RPBE+D4 gives Co diffusion along the coincidence interface of Cu(111) with two sheets of graphene (12:13 interface supercell, layers twisted by 16.1°, graphene lattice strained -1.5% and -1.5%) (remark: the same calculation in r2SCAN missed its lab check; an idealized interface; its electronic state is unsure; its dispersion energy is unsure) an activation energy for migration of the Co interstitial or interstitialcy along [-101] of 0.24 eV and an activation energy for migration of the Co interstitial or interstitialcy along [1-21] of 0.24 eV.